First-principles data

Task: estimate the HSE06 on r2SCAN geometries result for a Zn atom (bonded to 4 O; 3.58 Å from the defect) at interstitial H (charge -1; as H on metal; nearest metals Zn at 1.6 Å, Ga at 1.9 Å, Ga at 2.9 Å, Ga at 2.9 Å and Ga at 3.0 Å) in amorphous Ga-Zn oxide (Ga:Zn = 2:1) (remark: such values missed their lab check; a learned potential made the glass; usually not the lowest form at this charge).
Answer: quadrupole coupling C_Q of ⁶⁷Zn 32.8 MHz

Q: What does r²SCAN give for a Zn atom (bonded to 4 O; 2.69 Å from the defect) at interstitial H (charge -1; as a hydroxyl; nearest metals Zn at 2.5 Å, In at 2.6 Å, In at 2.6 Å, Zn at 2.7 Å and In at 2.9 Å) in In-Zn-O in the amorphous phase (In:Zn at. ratio 2:1) (remark: such values missed their lab check; a learned potential made the glass; it may ionize in a larger cell; metals trap two of the electrons, and in HSE06 such forms are almost never as stable as charge +1; includes a lasting rearrangement of the glass)?
A: The quadrupole coupling C_Q of ⁶⁷Zn is 22.8 MHz and the field-gradient asymmetry η is 0.14.

Q: What does r²SCAN give for a Zn atom (neighbours O at 1.84, 1.93, 1.94 and 2.10 Å; nearest metal Ga at 2.89 Å; 2.39 Å from the defect) at an O vacancy (charge +2; the missing O was bonded to 1 In, 1 Ga and 1 Zn; nearest metals In at 2.1 Å, Ga at 2.1 Å, Zn at 2.4 Å, In at 3.2 Å and Ga at 3.3 Å) in amorphous InGaZnO_x (In/Ga/Zn molar ratio 3/1/1) (remark: such values missed their lab check; a learned potential made the glass; the sign means little, as η is near 1)?
A: The quadrupole coupling C_Q of ⁶⁷Zn is 29.3 MHz and the field-gradient asymmetry η is 0.97.

Q: What does HSE06 on r2SCAN geometries give for a Zn atom (bonded to 4 O and 1 H; to 4 O without the defect; 2.05 Å from the defect) at an O vacancy holding one H (charge -1; as H on metal; the missing O was bonded to 1 In and 3 Zn; nearest metals Zn at 1.7 Å, Zn at 1.9 Å, In at 2.0 Å, Zn at 2.1 Å and Zn at 3.3 Å) in amorphous InGaZnO_x (In/Ga/Zn molar ratio 3/1/2) (remark: such values missed their lab check; a learned potential made the glass; it may ionize in a larger cell; metals trap two of the electrons, and in HSE06 such forms are almost never as stable as charge +1)?
A: The quadrupole coupling C_Q of ⁶⁷Zn is 21.3 MHz.